First-principles data

Within GGA-PBEsol, La2RuAlO6 [P4/mmm] is found to have a lattice constant a of 3.856 Å, a c-axis length of 7.700 Å, a ρ_calc of 7.278 g/cm^3, a ⟨dNN⟩ of 2.059 Å, a minimum first-shell coordination distance d_min of Al of 1.845 Å and a maximum distance from Al to its first-shell neighbors of 1.928 Å.